Computed values

- Sn2Ag3Ge3P6 [I-43m], 300 K: r2SCAN cubic forces at classical thermal displacements percent of harmonic 17, four phonon percent of heat carrying phonons scattering 14, tunnelling percent of conductivity 21
- ZrIn3F7 [P1]: r2SCAN powder d 5.81 pm/V, largest d with pump and harmonic polarised alike 10.2 pm/V, Miller ratio 0.199 pm/V